MgZn$_7$Se$_8$ (F-43m), Al$_{i}$ defect, atomically ordered alloy | DFT-HSE06 (remark: the guest may have taken a host atom's site; this charge state isn't settled) | Al–Se nearest-neighbour bond length for charge +3 2.39 Å | Al–Zn nearest-neighbour bond length for charge +1 2.44 Å